First-principles data

r²SCAN gives rhombohedral AgN2Nb (space group R-3m, no. 166) a B_0 of 185 GPa. r²SCAN gives ZrNb2Fe5 (space group R3m) a B_0 of 155 GPa.